## NiPt<sub>2</sub>Ti<sub>2</sub>ZrGe<sub>3</sub> (P1), P1-ordered, unlike-pair fraction 50%
HSE06 results
ΔE relative to the Cm configuration: -3.411 meV/atom

## Al<sub>5</sub>Ir<sub>2</sub>NiCo<sub>2</sub> (P1), ordered, space group P1
r2SCAN+rVV10 results
remark: doubtful: it includes the strain energy of another functional's geometry
ΔE relative to the Cm configuration: 15.44 meV/atom

## ordered Mg<sub>0.5</sub>Zn<sub>0.5</sub>S (Pm)
HSE06 results
ΔE relative to the Cm configuration: 2.335 meV/atom

## ordered InAs<sub>0.5</sub>P<sub>0.5</sub> (Pmn2<sub>1</sub>)
PBEsol+D3(BJ) results
remark: doubtful: it includes the strain energy of another functional's geometry
ΔE relative to the Cm configuration: -0.958 meV/atom